{"formula": "FeCo3Ga2", "sg": "P-3m1, #164", "case": "(0001) facet, outermost layer a half-occupied layer of Ga, subsurface Co and Ga", "xc": "r²SCAN", "shift of the outer Ga atoms toward the vacuum, relative to the slab midplane [Å]": -0.09}
{"formula": "NiPdO3", "sg": "R-3, #148", "case": "(01-12) facet, outermost layer 2 O, subsurface Ni", "xc": "r2SCAN+U", "shift of the outer O atoms toward the vacuum, relative to the slab midplane [Å]": -0.05}
{"formula": "cubic niobium-three-tin", "case": "(211) facet, outermost layer Nb, subsurface NbSn", "xc": "r²SCAN", "shift of the outer Nb atoms toward the vacuum, relative to the slab midplane [Å]": -0.32}
{"formula": "AgAsSe", "sg": "P2_1, #4", "case": "(001) facet, outermost layer Ag, subsurface Se", "xc": "r²SCAN", "shift of the outer Ag atoms toward the vacuum, relative to the slab midplane [Å]": -0.61}